DFT results

When fcc lead (resistance: 4, gap: 1.58) is calculated with a qubit's simulation, the qubit's frequency is 44.7 GHz.